DFT results

| Crystal | Case | Theory | Remark | Initial-state In 1s binding-energy shift (relative to its element's mean in the defect-free film) [eV] | Initial-state In 1s binding-energy shift (relative to the same atom without the defect) [eV] |
|---|---|---|---|---|---|
| amorphous In-Ga-Zn oxide (In:Ga:Zn = 3:2:1) | In atom (bonded to 6 O; 3.63 Å from the defect) at an O vacancy (charge 0; the missing O was bonded to 2 In and 1 Ga; nearest metals In at 1.5 Å, In at 1.8 Å, Ga at 2.2 Å, In at 3.6 Å and Ga at 3.7 Å) | r2SCAN | not checked against measurements; a learned potential made the glass; the structure isn't a minimum in HSE06; with the core hole its sign may differ | -0.08 | 0.01 |
| In-Ga-Zn oxide (amorphous, 10:1:1 metal atomic ratio) | In atom (bonded to 4 O; to 5 O without the defect; 2.56 Å from the defect) at an O vacancy holding one H (charge -1; as H on metal; the missing O was bonded to 4 In; nearest metals In at 1.7 Å, In at 1.9 Å, In at 2.6 Å, In at 2.6 Å and In at 4.0 Å) | r2SCAN | not checked against measurements; a learned potential made the glass; it may ionize in a larger cell; metals trap two of the electrons, and in HSE06 such forms are almost never as stable as charge +1; without the cell's charged background, about 0.2 eV higher per unit of positive charge; with the core hole its sign may differ | 0.41 | -0.03 |
| glassy In2O3 | In atom (bonded to 5 O; 3.41 Å from the defect) at interstitial H (charge +1; as a hydroxyl; nearest metals In at 2.6 Å, In at 2.6 Å, In at 2.6 Å, In at 2.7 Å and In at 2.8 Å) | r2SCAN | not checked against measurements; a learned potential made the glass; without the cell's charged background, about 0.2 eV higher per unit of positive charge; with the core hole its sign may differ | 0.07 | 0.08 |
| In-Ga-Zn oxide (amorphous, 2:3:1 metal atomic ratio) | In atom (bonded to 6 O; 3.57 Å from the defect) at interstitial H (charge -1; as H on metal; nearest metals Ga at 1.5 Å, Ga at 2.5 Å, Ga at 2.7 Å, In at 2.9 Å and In at 3.2 Å) | r2SCAN | not checked against measurements; a learned potential made the glass; usually not the lowest form at this charge; without the cell's charged background, about 0.2 eV higher per unit of positive charge; with the core hole its sign may differ | -0.27 | 0.01 |
| In-Ga-Zn oxide (amorphous, 3:1:1 metal atomic ratio) | In atom (bonded to 5 O and 1 H; to 6 O without the defect; 2.00 Å from the defect) at interstitial H (charge -1; as H on metal; nearest metals In at 1.9 Å, In at 2.0 Å, Zn at 2.7 Å, Ga at 2.9 Å and In at 3.4 Å) | r2SCAN | not checked against measurements; a learned potential made the glass; usually not the lowest form at this charge; without the cell's charged background, about 0.2 eV higher per unit of positive charge; with the core hole its sign may differ | -0.07 | 0.21 |
| In-Zn-O in the amorphous phase (In:Zn at. ratio 1:1) | In atom (bonded to 6 O; to 5 O without the defect; 2.84 Å from the defect) at interstitial H (charge +1; as a hydroxyl; nearest metals In at 2.6 Å, In at 2.7 Å, In at 2.8 Å, Zn at 3.0 Å and In at 3.1 Å) | r2SCAN | not checked against measurements; a learned potential made the glass; without the cell's charged background, about 0.2 eV higher per unit of positive charge; with the core hole its sign may differ | -0.08 | -0.23 |